First-principles data

initially bare amorphous InGaZnO4, then modified (added HF: 7.7 per nm²), recoil ejection of H2O from the surface, kick along the outward normal to the group H2O as a whole, which has 1 O-Zn bond to the surface and whose O lies 0.65 Å below the highest atom, 1.16 nm² cell at 0 K, one trajectory after a recoil of 1.765 eV
functional: r2SCAN molecular dynamics
remark: may be off, as the trajectory didn't conserve energy well; a learned potential made the glass
H2O center-of-mass kinetic energy along the surface normal at 133.3 fs: 0.36 eV
H2O center-of-mass kinetic energy along the surface normal at 158.8 fs: 0.33 eV

diamond cubic Si, Pt–Se defect pair (Pt_Si–Se_Si), lowest-energy configuration for each charge state
functional: r2SCAN
transition level ε(2+/+) measured from the VBM: 0.13 eV
pressure coefficient of ε(+2/+1) − E_V: -2 meV/GPa
pressure derivative of the (+2/+1) level depth below the conduction-band minimum: -16 meV/GPa

clean TiN(100), one impact of a neutral 50 eV Ar atom, at normal incidence, lateral offsets 1.08 Å from N at the top and 1.12 Å from Ti 0.2 Å down from the top, surface at 0 K, at F_max on the projectile
functional: r2SCAN
remark: not checked against measurements; one trajectory, not a mean
potential energy with respect to the substrate at rest and the projectile at infinite separation: 23.13 eV

amorphous In-Ga-Zn oxide (In:Ga:Zn = 1:2:1), Zn atom (bonded to 4 O; 3.77 Å from the defect) at interstitial H (charge -1; as H on metal; nearest metals In at 1.7 Å, Ga at 1.8 Å, Ga at 2.5 Å, Zn at 3.1 Å and Ga at 3.4 Å)
functional: r2SCAN
remark: not checked against measurements; a learned potential made the glass; usually not the lowest form at this charge; includes a lasting rearrangement of the glass; without the cell's charged background, about 0.2 eV higher per unit of positive charge; with the core hole its sign may differ
Zn 1s binding energy shift in the initial-state approximation, relative to the Zn mean in the pristine film: 0.41 eV
Zn 1s BE shift (initial state only, same atom, defective minus pristine): 0.01 eV